ωB97M-V//ωB97X-D3(BJ) gives the gas-phase dissociative electron attachment e⁻ + Mn(OH)(acac) → Mn(acac) + OH⁻ (acac: acetylacetonato) (remark: not checked against measurements) a 0 K thermochemical limit for the reaction of 2.73 eV. DD-PBE0 on HSE06 geometries predicts that strontium at the hafnium position (Sr(Hf)) in HfZrO4 (space group Pc) (polar orthorhombic phase, Hf and Zr in alternate (001) planes, charge -1, spin 1/2, about C1 symmetry, nucleus: O with 1 O at 2.08 Å, 2 Zr at 2.19 to 2.35 Å and 2 Hf at 2.20 to 2.25 Å, 2.08 Å from the atom with the most spin) (remark: this charge is never the stable one) has an isotropic ¹⁷O HFCC of -70.8 MHz, a uniaxial hyperfine constant b of the oxygen-17 nucleus (A∥ = a + 2b) of -59.0 MHz, an e²qQ/h for ¹⁷O of -5.49 MHz and a net unpaired spin inside the atomic Voronoi polyhedron of 0.358 electrons.